When a Ga atom (bonded to 4 O; 3.39 Å from the defect) at an O vacancy holding two H (charge +2; as one H on metal and a hydroxyl; the missing O was bonded to 2 Ga and 1 Zn; nearest metals Ga at 1.8 Å, Ga at 1.9 Å, Zn at 3.2 Å, Ga at 3.4 Å and Ga at 3.5 Å) in amorphous Ga-Zn oxide (Ga:Zn = 2:1) is calculated with HSE06 on r2SCAN geometries (remark: such values missed their lab check; a learned potential made the glass), the quadrupole coupling C_Q of ⁷¹Ga is 30.1 MHz.
We ran r2SCAN meta-GGA on a Ga atom (bonded to 4 O; 2.32 Å from the defect) at interstitial H (charge +1; as a hydroxyl; nearest metals Ga at 2.3 Å, Ga at 2.4 Å, Ga at 2.7 Å, Ga at 2.9 Å and Ga at 3.0 Å) in amorphous Ga-Zn mixed oxide with a molar Ga-to-Zn ratio of 5:1 (remark: such values missed their lab check; a learned potential made the glass) and found that its quadrupole coupling C_Q of ⁷¹Ga is 18.6 MHz and its field-gradient asymmetry η is 0.71.
When a Ga atom (bonded to 4 O at 1.80 to 1.94 Å) in amorphous Ga-Zn mixed oxide with a molar Ga-to-Zn ratio of 1:1 (defect-free, quenched sample 6) is calculated with r2SCAN with semicore states (remark: such values missed their lab check; a learned potential made the glass), the quadrupole coupling C_Q of ⁷¹Ga is 29.3 MHz.
We ran HSE06 on r2SCAN geometries on a Ga atom (bonded to 5 O; to 6 O without the defect; 2.33 Å from the defect) at an O vacancy (charge +2; the missing O was bonded to 3 Ga; nearest metals Ga at 2.0 Å, Ga at 2.0 Å, Ga at 2.3 Å, Ga at 2.8 Å and Ga at 3.0 Å) in amorphous In-Ga mixed oxide with a molar In-to-Ga ratio of 1:5 (remark: such values missed their lab check; a learned potential made the glass) and found that its quadrupole coupling C_Q of ⁷¹Ga is -16.6 MHz.
We ran HSE06 on r2SCAN geometries on a Ga atom (bonded to 5 O; 2.38 Å from the defect) at interstitial H (charge +1; as a hydroxyl; nearest metals Ga at 2.4 Å, Ga at 2.4 Å, Ga at 2.8 Å, Ga at 3.0 Å and Ga at 3.3 Å) in Ga₂O₃ in the amorphous state (remark: such values missed their lab check; a learned potential made the glass) and found that its quadrupole coupling C_Q of ⁷¹Ga is -23.0 MHz.
When a Ga atom (bonded to 4 O at 1.83 to 1.93 Å) in amorphous Ga-Zn mixed oxide with a molar Ga-to-Zn ratio of 1:2 (defect-free, quenched sample 7) is calculated with LAK on r2SCAN geometries (remark: such values missed their lab check; a learned potential made the glass), the quadrupole coupling C_Q of ⁷¹Ga is 11.6 MHz.
We ran LAK on r2SCAN geometries on a Ga atom (bonded to 4 O; 3.22 Å from the defect) at an O vacancy with one H 2.7 Å away (charge -1; as H on metal; the missing O was bonded to 2 In and 1 Zn; the metals nearest to the vacant site are Zn at 1.7 Å, In at 1.7 Å, In at 2.3 Å, Zn at 3.2 Å and In at 3.3 Å) in reduced-density amorphous InGaZnO₄ (ρ = 5.53 g cm⁻³) (remark: such values missed their lab check; a learned potential made the glass; metals trap two of the electrons, and in HSE06 such forms are almost never as stable as charge +1; the sign means little, as η is near 1) and found that its quadrupole coupling C_Q of ⁷¹Ga is 16.0 MHz.
When a Ga atom (bonded to 4 O; 3.46 Å from the defect) at an O vacancy (charge +2; the missing O was bonded to 2 In and 1 Ga; nearest metals In at 2.1 Å, Ga at 2.2 Å, In at 2.5 Å, In at 2.9 Å and In at 3.1 Å) in amorphous In-Ga mixed oxide with a molar In-to-Ga ratio of 1:2 is calculated with r2SCAN meta-GGA (remark: such values missed their lab check; a learned potential made the glass; includes a lasting rearrangement of the glass), the quadrupole coupling C_Q of ⁷¹Ga is 15.1 MHz and the field-gradient asymmetry η is 0.76.